Simulation summary

r2SCAN gives Ag₃TeSe₄ [Cmmm] (under uniaxial strain of -0.5% in the [001] direction) a unit-cell parameter a of 7.954 angstrom, a b-axis lattice constant of 7.890 angstrom, a length of lattice vector c of 5.613 angstrom, a theoretical density of 7.233 g/cm3, an average nearest-neighbor distance of 2.800 angstrom and a shortest Te–X distance (X in the first shell) of 2.801 angstrom.

r2SCAN gives Sn₅C₂Si₃ [Imm2] an atomic volume of 23.0 Å³/atom.

PBEsol predicts that lithium oxide [Pnma] (16 GPa) has an electron effective mass of 1.00 m_e.

PBEsol+D3 predicts that Ga₂Al₄P₅As [P3m1] ((0001) biaxial strain, ε = -4.5%) has a theoretical minimum vertical band gap of 1.735 eV.

r²SCAN-L gives ZrAgF6 [Fm-3m] a ΔEf of -2.80 eV/atom.

PBEsol predicts that Ta₃Mn₈Mg [P3m1] (lattice fixed to that of Ta₃Mn₈Zn) has an average nearest-neighbor distance of 2.447 angstrom and an average Mg-site bond length (16 nearest neighbors) of 2.787 angstrom.

GAM predicts that Ga₆AlPSb₆ [Imm2] has a ΔEf of -0.10 eV/atom.

rev-vdW-DF2 predicts that Ta₂WVTe₈ [P3m1] ((0001) biaxial strain, ε = -0.8%) has an atomic volume of 25.8 Å³/atom.